Calculated properties

With LDA, we obtain for rutile-structured TiO2 with 1 beryllium substituted for titanium and 1 missing oxygen atom per 12 formula units (most stable ordering identified (P1), optimized at zero stress, undistorted rutile axes labeled so that a ≤ b) (remark: the same calculation in r2SCAN+rVV10 missed its lab check; the cell is polar, so this may be a frozen ferroelectric's response; undoped rutile TiO2 comes out much too soft) a soft-mode frequency (E ∥ a) of 190 cm-1, an ω_soft (E ∥ b) of 93 cm-1, an ω_soft (E ∥ c) of 56 cm-1, a soft-mode fraction of the ionic dielectric constant along a of 0.10, a ratio of the soft-mode dielectric strength to the ionic permittivity along b of 0.14 and a c-axis soft-mode contribution normalized to the c-axis ionic dielectric constant of 0.11.
With GGA-PBEsol, we obtain for perovskite SrTiO3 with 1 Y for Sr and 1 Al for Ti in 8 formula units (one quasi-random cell, stress-free, space group P1, pseudocubic axes a ≤ b ≤ c) (remark: the same calculation in r2SCAN+rVV10 missed its lab check; the cell is polar, so this may be a frozen ferroelectric's response; omits the quantum motion that keeps real SrTiO3 non-polar) a soft-mode frequency (E ∥ a) of 81 cm-1, an ω_soft (E ∥ b) of 78 cm-1, an ω_soft (E ∥ c) of 81 cm-1, a soft-mode fraction of the ionic dielectric constant along a of 0.32, a ratio of the soft-mode dielectric strength to the ionic permittivity along b of 0.20 and a c-axis soft-mode contribution normalized to the c-axis ionic dielectric constant of 0.11.
Calculations on TiO2:Mg,Ta (rutile, 1 Mg_Ti + 2 Ta_Ti in 16 f.u.) (lowest-energy configuration found, relaxed to zero stress, space group Cm, parent rutile axes with a ≤ b) with LDA (remark: the same calculation in r2SCAN+rVV10 missed its lab check; the rutile cell can't hold a distortion that may lower it; functionals disagree on how polar it is; the cell is polar, so this may be a frozen ferroelectric's response; undoped rutile TiO2 comes out much too soft) yield a soft-mode frequency (E ∥ a) of 134 cm-1, an ω_soft (E ∥ b) of 134 cm-1, an ω_soft (E ∥ c) of 51 cm-1, a soft-mode fraction of the ionic dielectric constant along a of 0.27, a ratio of the soft-mode dielectric strength to the ionic permittivity along b of 0.27 and a c-axis soft-mode contribution normalized to the c-axis ionic dielectric constant of 0.65.
Calculations on the RP-type layered perovskite Sr2TiO4 ((001) film clamped to the lattice of SrMoO3, space group Fmm2, the ideal Ruddlesden-Popper cell's axes a ≤ b) with GGA-PBEsol (remark: the same calculation in r2SCAN+rVV10 missed its lab check; functionals disagree on how polar it is; the cell is polar, so this may be a frozen ferroelectric's response; its symmetry isn't settled; r2SCAN+rVV10 missed a lab check of how strain shifts anatase's soft mode) yield a soft-mode frequency (E ∥ a) of 49 cm-1, an ω_soft (E ∥ b) of 49 cm-1, an ω_soft (E ∥ c) of 213 cm-1, a soft-mode fraction of the ionic dielectric constant along a of 0.69, a ratio of the soft-mode dielectric strength to the ionic permittivity along b of 0.69 and a c-axis soft-mode contribution normalized to the c-axis ionic dielectric constant of 0.32.
With GGA-PBEsol, we obtain for the RP-type layered perovskite Ca3Hf2O7 ((001) film at -2% biaxial strain, space group Cmc21, the ideal Ruddlesden-Popper cell's axes a ≤ b) (remark: the same calculation in r2SCAN+rVV10 missed its lab check; r2SCAN+rVV10 missed a lab check of how strain shifts anatase's soft mode) a soft-mode frequency (E ∥ a) of 89 cm-1, an ω_soft (E ∥ b) of 89 cm-1, an ω_soft (E ∥ c) of 76 cm-1, a soft-mode fraction of the ionic dielectric constant along a of 0.15, a ratio of the soft-mode dielectric strength to the ionic permittivity along b of 0.15 and a c-axis soft-mode contribution normalized to the c-axis ionic dielectric constant of 0.22.
Calculations on the RP-type layered perovskite Ba2TiO4 (-2% biaxially strained (001) film, I4/mmm structure, axes as in the high-symmetry RP parent cell, a ≤ b) with GGA-PBEsol (remark: the same calculation in r2SCAN+rVV10 missed its lab check; r2SCAN+rVV10 missed a lab check of how strain shifts anatase's soft mode) yield a soft-mode frequency (E ∥ a) of 146 cm-1, an ω_soft (E ∥ b) of 146 cm-1, an ω_soft (E ∥ c) of 180 cm-1, a soft-mode fraction of the ionic dielectric constant along a of 0.99, a ratio of the soft-mode dielectric strength to the ionic permittivity along b of 0.99 and a c-axis soft-mode contribution normalized to the c-axis ionic dielectric constant of 0.53.
Calculations on rutile-phase TiO2 with 1 substitutional Hf on the Ti sublattice per 8-formula-unit supercell (C2/m phase in a (110) film, misfit strain um = -2%, referred to ideal rutile axes a ≤ b) with r2SCAN+rVV10 (remark: this method missed its lab check; for one orientation of the dopants; r2SCAN+rVV10 missed a lab check of how strain shifts anatase's soft mode; undoped rutile TiO2 comes out much too soft) yield a soft-mode frequency (E ∥ a) of 38 cm-1, an ω_soft (E ∥ b) of 38 cm-1, an ω_soft (E ∥ c) of 206 cm-1, a soft-mode fraction of the ionic dielectric constant along a of 0.14, a ratio of the soft-mode dielectric strength to the ionic permittivity along b of 0.14 and a c-axis soft-mode contribution normalized to the c-axis ionic dielectric constant of 0.58.
With GGA-PBEsol, we obtain for a perovskite SrHfO3 supercell of 8 formula units with 2 Sr replaced by Y and another 1 Sr removed (lowest-energy configuration found, zero stress, space group Pm, pseudocubic axes with a ≤ b ≤ c) (remark: the same calculation in r2SCAN+rVV10 missed its lab check) a soft-mode frequency (E ∥ a) of 83 cm-1, an ω_soft (E ∥ b) of 199 cm-1, an ω_soft (E ∥ c) of 216 cm-1, a soft-mode fraction of the ionic dielectric constant along a of 0.25, a ratio of the soft-mode dielectric strength to the ionic permittivity along b of 0.26 and a c-axis soft-mode contribution normalized to the c-axis ionic dielectric constant of 0.12.
Calculations on a perovskite-type SrTiO3/BaZrO3 superlattice with (110) interfaces (1 and 1 cation planes in turn, stress-free, space group Fmm2, pseudocubic axes a ≤ b) with LDA (remark: the same calculation in r2SCAN+rVV10 missed its lab check; the cell is polar, so this may be a frozen ferroelectric's response; omits the quantum motion that keeps real SrTiO3 non-polar) yield a soft-mode frequency (E ∥ a) of 147 cm-1, an ω_soft (E ∥ b) of 147 cm-1, an ω_soft (E ∥ c) of 131 cm-1, a soft-mode fraction of the ionic dielectric constant along a of 0.12, a ratio of the soft-mode dielectric strength to the ionic permittivity along b of 0.12 and a c-axis soft-mode contribution normalized to the c-axis ionic dielectric constant of 0.44.
With r2SCAN+rVV10, we obtain for BaTiO3 with the perovskite structure (epitaxial (110) film, in-plane biaxial strain of +2%, monoclinic Cm, pseudocubic a ≤ b) (remark: this method missed its lab check; the cell is polar, so this may be a frozen ferroelectric's response; r2SCAN+rVV10 missed a lab check of how strain shifts anatase's soft mode) a soft-mode frequency (E ∥ a) of 155 cm-1, an ω_soft (E ∥ b) of 155 cm-1, an ω_soft (E ∥ c) of 166 cm-1, a soft-mode fraction of the ionic dielectric constant along a of 0.11, a ratio of the soft-mode dielectric strength to the ionic permittivity along b of 0.11 and a c-axis soft-mode contribution normalized to the c-axis ionic dielectric constant of 0.23.
Calculations on CaTiO3 (perovskite, 8 f.u. cell, 5 Sn in place of Ti) (one SQS supercell relaxed to zero stress, P1 symmetry, pseudocubic a ≤ b ≤ c) with LDA (remark: the same calculation in r2SCAN+rVV10 missed its lab check; the cell is polar, so this may be a frozen ferroelectric's response) yield a soft-mode frequency (E ∥ a) of 111 cm-1, an ω_soft (E ∥ b) of 211 cm-1, an ω_soft (E ∥ c) of 215 cm-1, a soft-mode fraction of the ionic dielectric constant along a of 0.22, a ratio of the soft-mode dielectric strength to the ionic permittivity along b of 0.12 and a c-axis soft-mode contribution normalized to the c-axis ionic dielectric constant of 0.09.
Calculations on rutile-structured TiO2 with 2 aluminum substituted for titanium and 1 missing oxygen atom per 8 formula units (SnO2-clamped (110) epitaxial film, most stable arrangement identified, space group P1, ideal rutile axis convention with a ≤ b) with LDA (remark: the same calculation in r2SCAN+rVV10 missed its lab check; the cell is polar, so this may be a frozen ferroelectric's response; r2SCAN+rVV10 missed a lab check of how strain shifts anatase's soft mode; undoped rutile TiO2 comes out much too soft) yield a soft-mode frequency (E ∥ a) of 95 cm-1, an ω_soft (E ∥ b) of 95 cm-1, an ω_soft (E ∥ c) of 78 cm-1, a soft-mode fraction of the ionic dielectric constant along a of 0.19, a ratio of the soft-mode dielectric strength to the ionic permittivity along b of 0.10 and a c-axis soft-mode contribution normalized to the c-axis ionic dielectric constant of 0.32.
Calculations on rutile TiO2 with 1 Zn for Ti and 1 W for Ti in 8 formula units (lowest arrangement found, stress-free, space group P1, the ideal rutile cell's axes a ≤ b) with GGA-PBEsol (remark: the same calculation in r2SCAN+rVV10 missed its lab check; functionals give different space groups; the cell is polar, so this may be a frozen ferroelectric's response; undoped rutile TiO2 comes out much too soft) yield a soft-mode frequency (E ∥ a) of 19 cm-1, an ω_soft (E ∥ b) of 19 cm-1, an ω_soft (E ∥ c) of 120 cm-1, a soft-mode fraction of the ionic dielectric constant along a of 0.68, a ratio of the soft-mode dielectric strength to the ionic permittivity along b of 0.70 and a c-axis soft-mode contribution normalized to the c-axis ionic dielectric constant of 0.24.
Calculations on B1 MgO with 2 substitutional Ba on the Mg sublattice per 16-formula-unit supercell (one quasi-random cell, stress-free, space group Fmm2, pseudocubic axes a ≤ b ≤ c) with GGA-PBEsol (remark: the same calculation in r2SCAN+rVV10 missed its lab check; the rock-salt cell is partly reconstructed) yield a soft-mode frequency (E ∥ a) of 332 cm-1, an ω_soft (E ∥ b) of 276 cm-1, an ω_soft (E ∥ c) of 276 cm-1, a soft-mode fraction of the ionic dielectric constant along a of 0.15, a ratio of the soft-mode dielectric strength to the ionic permittivity along b of 0.10 and a c-axis soft-mode contribution normalized to the c-axis ionic dielectric constant of 0.10.
With r2SCAN+rVV10, we obtain for SrTiO3 with the perovskite structure ((111) film clamped to the lattice of CaRuO3, space group P-1, pseudocubic axes a ≤ b ≤ c) (remark: this method missed its lab check; r2SCAN+rVV10 missed a lab check of how strain shifts anatase's soft mode; omits the quantum motion that keeps real SrTiO3 non-polar) a soft-mode frequency (E ∥ a) of 79 cm-1, an ω_soft (E ∥ b) of 79 cm-1, an ω_soft (E ∥ c) of 79 cm-1, a soft-mode fraction of the ionic dielectric constant along a of 0.64, a ratio of the soft-mode dielectric strength to the ionic permittivity along b of 0.53 and a c-axis soft-mode contribution normalized to the c-axis ionic dielectric constant of 0.38.
With GGA-PBEsol, we obtain for Ba-doped, O-deficient anatase TiO2 (1 Ba_Ti + 1 V_O in 16 f.u.) (space group P1, fully optimized lattice, most stable atomic arrangement found, axes referred to ideal anatase with a ≤ b) (remark: the same calculation in r2SCAN+rVV10 missed its lab check; the anatase cell is partly reconstructed; functionals disagree on whether it's polar; the cell is polar, so this may be a frozen ferroelectric's response) a soft-mode frequency (E ∥ a) of 46 cm-1, an ω_soft (E ∥ b) of 142 cm-1, an ω_soft (E ∥ c) of 350 cm-1, a soft-mode fraction of the ionic dielectric constant along a of 0.10, a ratio of the soft-mode dielectric strength to the ionic permittivity along b of 0.12 and a c-axis soft-mode contribution normalized to the c-axis ionic dielectric constant of 0.09.
Calculations on SrTiO3 (perovskite, 8 f.u.) with Nb-for-Ti substitution (×2) and Sr vacancy (×1) (lowest-energy config. found, stress = 0, SG P2, pseudocubic a ≤ b ≤ c) with GGA-PBEsol (remark: the same calculation in r2SCAN+rVV10 missed its lab check; the cell is polar, so this may be a frozen ferroelectric's response; omits the quantum motion that keeps real SrTiO3 non-polar) yield a soft-mode frequency (E ∥ a) of 46 cm-1, an ω_soft (E ∥ b) of 46 cm-1, an ω_soft (E ∥ c) of 128 cm-1, a soft-mode fraction of the ionic dielectric constant along a of 0.11, a ratio of the soft-mode dielectric strength to the ionic permittivity along b of 0.47 and a c-axis soft-mode contribution normalized to the c-axis ionic dielectric constant of 0.11.
With LDA, we obtain for rutile-structured TiO2 with 2 aluminum substituted for titanium and 1 missing oxygen atom per 8 formula units (most stable configuration found, (001)-oriented film, -2% in-plane biaxial strain, Cm symmetry, axes of the ideal rutile cell, a ≤ b) (remark: the same calculation in r2SCAN+rVV10 missed its lab check; r2SCAN+rVV10 missed a lab check of how strain shifts anatase's soft mode; undoped rutile TiO2 comes out much too soft) a soft-mode frequency (E ∥ a) of 113 cm-1, an ω_soft (E ∥ b) of 113 cm-1, an ω_soft (E ∥ c) of 151 cm-1, a soft-mode fraction of the ionic dielectric constant along a of 0.12, a ratio of the soft-mode dielectric strength to the ionic permittivity along b of 0.12 and a c-axis soft-mode contribution normalized to the c-axis ionic dielectric constant of 0.54.
With LDA, we obtain for (Al, F) co-substituted perovskite SrHfO3 (1 Al on Hf sites and 1 F on O sites per 8 formula units) (lowest-energy config. found, stress = 0, SG P1, pseudocubic a ≤ b ≤ c) (remark: the same calculation in r2SCAN+rVV10 missed its lab check) a soft-mode frequency (E ∥ a) of 183 cm-1, an ω_soft (E ∥ b) of 232 cm-1, an ω_soft (E ∥ c) of 92 cm-1, a soft-mode fraction of the ionic dielectric constant along a of 0.09, a ratio of the soft-mode dielectric strength to the ionic permittivity along b of 0.07 and a c-axis soft-mode contribution normalized to the c-axis ionic dielectric constant of 0.12.
With LDA, we obtain for TiO2 in the rutile structure with In on 2 of the Ti sites and H on 2 of the interstitial sites in 8 formula units (lowest arrangement found, stress-free, space group Ima2, the ideal rutile cell's axes a ≤ b) (remark: the same calculation in r2SCAN+rVV10 missed its lab check; undoped rutile TiO2 comes out much too soft) a soft-mode frequency (E ∥ a) of 226 cm-1, an ω_soft (E ∥ b) of 226 cm-1, an ω_soft (E ∥ c) of 146 cm-1, a soft-mode fraction of the ionic dielectric constant along a of 0.56, a ratio of the soft-mode dielectric strength to the ionic permittivity along b of 0.56 and a c-axis soft-mode contribution normalized to the c-axis ionic dielectric constant of 0.14.
Calculations on anatase-phase TiO2 with 1 La substituted for Ti and 1 Li inserted interstitially in a cell of 8 formula units (space group P1, fully optimized lattice, most stable atomic arrangement found, axes referred to ideal anatase with a ≤ b) with r2SCAN+rVV10 (remark: this method missed its lab check; the cell is polar, so this may be a frozen ferroelectric's response) yield a soft-mode frequency (E ∥ a) of 249 cm-1, an ω_soft (E ∥ b) of 177 cm-1, an ω_soft (E ∥ c) of 354 cm-1, a soft-mode fraction of the ionic dielectric constant along a of 0.24, a ratio of the soft-mode dielectric strength to the ionic permittivity along b of 0.14 and a c-axis soft-mode contribution normalized to the c-axis ionic dielectric constant of 0.16.
With r2SCAN+rVV10, we obtain for rutile-structured TiO2 with 2 aluminum substituted for titanium and 1 missing oxygen atom per 16 formula units (MoO2-clamped (110) epitaxial film, most stable arrangement identified, space group C2, ideal rutile axis convention with a ≤ b) (remark: this method missed its lab check; the rutile cell can't hold a distortion that may lower it; functionals disagree on whether it's polar; for one orientation of the dopants; r2SCAN+rVV10 missed a lab check of how strain shifts anatase's soft mode; undoped rutile TiO2 comes out much too soft) a soft-mode frequency (E ∥ a) of 41 cm-1, an ω_soft (E ∥ b) of 41 cm-1, an ω_soft (E ∥ c) of 22 cm-1, a soft-mode fraction of the ionic dielectric constant along a of 0.63, a ratio of the soft-mode dielectric strength to the ionic permittivity along b of 0.63 and a c-axis soft-mode contribution normalized to the c-axis ionic dielectric constant of 0.86.
With r2SCAN+rVV10, we obtain for a perovskite (SrTiO3)_8 cell with Sc occupying 1 and Nb occupying 1 of the Ti positions (lowest-energy config. found, stress = 0, SG P1, pseudocubic a ≤ b ≤ c) (remark: this method missed its lab check; functionals give different space groups; the cell is polar, so this may be a frozen ferroelectric's response; omits the quantum motion that keeps real SrTiO3 non-polar) a soft-mode frequency (E ∥ a) of 134 cm-1, an ω_soft (E ∥ b) of 44 cm-1, an ω_soft (E ∥ c) of 44 cm-1, a soft-mode fraction of the ionic dielectric constant along a of 0.26, a ratio of the soft-mode dielectric strength to the ionic permittivity along b of 0.13 and a c-axis soft-mode contribution normalized to the c-axis ionic dielectric constant of 0.11.
With r2SCAN+rVV10, we obtain for a Ruddlesden-Popper Sr2TiO4 supercell (4 f.u.) containing 1 K on the Sr sublattice and 1 Ta on the Ti sublattice (lowest arrangement found, stress-free, space group Pmm2, the ideal Ruddlesden-Popper cell's axes a ≤ b) (remark: this method missed its lab check) a soft-mode frequency (E ∥ a) of 116 cm-1, an ω_soft (E ∥ b) of 116 cm-1, an ω_soft (E ∥ c) of 240 cm-1, a soft-mode fraction of the ionic dielectric constant along a of 0.24, a ratio of the soft-mode dielectric strength to the ionic permittivity along b of 0.24 and a c-axis soft-mode contribution normalized to the c-axis ionic dielectric constant of 0.11.
With GGA-PBEsol, we obtain for BaSnO3 with the perovskite structure ((001) film at +3% biaxial strain, space group Fmmm, pseudocubic axes a ≤ b) (remark: the same calculation in r2SCAN+rVV10 missed its lab check; its symmetry isn't settled; r2SCAN+rVV10 missed a lab check of how strain shifts anatase's soft mode) a soft-mode frequency (E ∥ a) of 120 cm-1, an ω_soft (E ∥ b) of 114 cm-1 and an ω_soft (E ∥ c) of 113 cm-1.
Calculations on perovskite LaLuO3 ((001) film at +2% biaxial strain, space group P21/m, pseudocubic axes a ≤ b) with GGA-PBEsol (remark: the same calculation in r2SCAN+rVV10 missed its lab check; r2SCAN+rVV10 missed a lab check of how strain shifts anatase's soft mode) yield a soft-mode frequency (E ∥ a) of 74 cm-1, an ω_soft (E ∥ b) of 72 cm-1, an ω_soft (E ∥ c) of 124 cm-1, a soft-mode fraction of the ionic dielectric constant along a of 0.15, a ratio of the soft-mode dielectric strength to the ionic permittivity along b of 0.26 and a c-axis soft-mode contribution normalized to the c-axis ionic dielectric constant of 0.19.
With LDA, we obtain for SrZrO3 with the perovskite structure (orthorhombic Pnma, fully relaxed, pseudocubic setting with a ≤ b ≤ c) (remark: the same calculation in r2SCAN+rVV10 missed its lab check) a soft-mode frequency (E ∥ a) of 115 cm-1, an ω_soft (E ∥ b) of 153 cm-1, an ω_soft (E ∥ c) of 153 cm-1, a soft-mode fraction of the ionic dielectric constant along a of 0.28, a ratio of the soft-mode dielectric strength to the ionic permittivity along b of 0.13 and a c-axis soft-mode contribution normalized to the c-axis ionic dielectric constant of 0.13.
Calculations on BaTiO3 (perovskite, 8 f.u. cell, 5 Sn in place of Ti) (one quasi-random cell, stress-free, space group Amm2, pseudocubic axes a ≤ b ≤ c) with GGA-PBEsol (remark: the same calculation in r2SCAN+rVV10 missed its lab check) yield a soft-mode frequency (E ∥ a) of 128 cm-1, an ω_soft (E ∥ b) of 125 cm-1, an ω_soft (E ∥ c) of 125 cm-1, a soft-mode fraction of the ionic dielectric constant along a of 0.13, a ratio of the soft-mode dielectric strength to the ionic permittivity along b of 0.10 and a c-axis soft-mode contribution normalized to the c-axis ionic dielectric constant of 0.10.
Calculations on SrTiO3 (perovskite, 4 f.u. cell, 1 Ba in place of Sr) ((001) film at +3% biaxial strain, space group Pmm2, pseudocubic axes a ≤ b) with r2SCAN+rVV10 (remark: this method missed its lab check; for one orientation of the dopants; the cell is polar, so this may be a frozen ferroelectric's response; its symmetry isn't settled; r2SCAN+rVV10 missed a lab check of how strain shifts anatase's soft mode; omits the quantum motion that keeps real SrTiO3 non-polar) yield a soft-mode frequency (E ∥ a) of 112 cm-1, an ω_soft (E ∥ b) of 112 cm-1, an ω_soft (E ∥ c) of 133 cm-1, a soft-mode fraction of the ionic dielectric constant along a of 0.21, a ratio of the soft-mode dielectric strength to the ionic permittivity along b of 0.21 and a c-axis soft-mode contribution normalized to the c-axis ionic dielectric constant of 0.13.
Calculations on rutile TiO2 with 3 substitutional Sc_Ti and 1 interstitial Sc in 16 formula units (most stable ordering identified (P1), optimized at zero stress, undistorted rutile axes labeled so that a ≤ b) with LDA (remark: the same calculation in r2SCAN+rVV10 missed its lab check; the rutile cell can't hold a distortion that may lower it; undoped rutile TiO2 comes out much too soft) yield a soft-mode frequency (E ∥ a) of 180 cm-1, an ω_soft (E ∥ b) of 180 cm-1, an ω_soft (E ∥ c) of 273 cm-1, a soft-mode fraction of the ionic dielectric constant along a of 0.19, a ratio of the soft-mode dielectric strength to the ionic permittivity along b of 0.22 and a c-axis soft-mode contribution normalized to the c-axis ionic dielectric constant of 0.13.
Calculations on a rocksalt-structured MgO/BeO superlattice with (001) interfaces (5 and 1 cation planes in turn, stress-free, space group Pmc21, pseudocubic axes a ≤ b) with LDA (remark: the same calculation in r2SCAN+rVV10 missed its lab check; functionals give different space groups) yield a soft-mode frequency (E ∥ a) of 404 cm-1, an ω_soft (E ∥ b) of 319 cm-1, an ω_soft (E ∥ c) of 238 cm-1, a soft-mode fraction of the ionic dielectric constant along a of 0.53, a ratio of the soft-mode dielectric strength to the ionic permittivity along b of 0.16 and a c-axis soft-mode contribution normalized to the c-axis ionic dielectric constant of 0.42.
Calculations on BaTiO3 (perovskite, 8 f.u. cell, 7 Zr in place of Ti) (one SQS supercell relaxed to zero stress, P1 symmetry, pseudocubic a ≤ b ≤ c) with GGA-PBEsol (remark: the same calculation in r2SCAN+rVV10 missed its lab check; functionals disagree on whether it's polar; the cell is polar, so this may be a frozen ferroelectric's response) yield a soft-mode frequency (E ∥ a) of 62 cm-1, an ω_soft (E ∥ b) of 62 cm-1, an ω_soft (E ∥ c) of 62 cm-1, a soft-mode fraction of the ionic dielectric constant along a of 0.63, a ratio of the soft-mode dielectric strength to the ionic permittivity along b of 0.14 and a c-axis soft-mode contribution normalized to the c-axis ionic dielectric constant of 0.19.